DFT results

| Formula | Symmetry | Method | Remark | Result |
|---|---|---|---|---|
| Pb4SnSe2Te3 | R-3m | TASK | - | calculated direct band gap 1.166 eV |
| In3B3N4P2 | Amm2 | rev-vdW-DF2 | - | ΔHf 0.03 eV atom⁻¹ |
| NaBi2S3F | P21/m | B3PW91 | - | calculated band gap Eg 2.84 eV |
| GeSi2C2Sn | I-4m2 | PET-OMat-S (machine-learned potential) | without LO-TO splitting | ω_max(Γ) 610 cm^-1 |